Compound; Space group; Case; Functional; Result; lab value
indium metal (In); Fm-3m, No. 225; (1 1 0) surface, 9.8 Å film; r²SCAN+D4; surface energy 0.50 J/m2; In (I4/mmm): mean surface energy 0.674 J/m² (high temperature, near melting point)
Zn4MgS4O; Imm2, No. 44; -; DFT-PBEsol; formation energy per atom -1.10 eV atom⁻¹; -
Ti3ZrS2O6; C2/m, No. 12; -; DFT-PBE; "mass per unit volume 4.163 g/cm3; mean distance to the closest neighbouring atom 2.042 Å; length of lattice vector a 7.725 Å; b-axis length 6.588 Å; unit cell dimension c 6.191 Å; β angle of the conventional unit cell 90.28 deg"; -
sodium manganese(III) oxide (NaMnO2); P2/c, No. 13; neutral oxygen self-interstitial (O(i)), 32-atom cell, from the pure elements; DFT-PBE; defect formation energy 1.62 eV; -
IrRu2TiO8; P2/m, No. 10; -; RPBE; D(E) averaged from about 0.4 eV below to about 0.4 eV above EF 0.596 states/eV per atom; -
CuAl; P4/mmm, No. 123; -; PBE+D3(BJ); D(E) averaged from about 0.4 eV below to about 0.4 eV above EF 0.283 states/eV per atom; -
Al2GaP3; P3m1, No. 156; -; hybrid DFT (HSE06); "theoretical widest band gap in the vicinity of the Fermi level 2.304 eV; theoretical energy gap between occupied and unoccupied states 2.304 eV"; -
TiNbGe2; Cmmm; Ta substituting for Ti, 25% Ta; DFT (r2SCAN); D(E) averaged from about 0.4 eV below to about 0.4 eV above EF 0.478 states/eV per atom; -